Calculations on an ordered monolayer of the amine C6H7N (R-NH2 → RNH2*, R = phenyl) on bare Pd(111) substrate (molecules packed at 5.09 per nm², 2 to a cell) with r²SCAN+rVV10 on rev-vdW-DF2 geometries (remark: not checked against measurements; r2SCAN+rVV10's magnetism here may be an artefact; not every molecule is bonded to the surface; without spin, though the layer may be magnetic) yield a per-molecule reaction energy ΔE<sub>r</sub> (from the uncoated surface and gaseous reactant, ΔE<sub>r</sub> < 0 favorable) of -1.14 eV.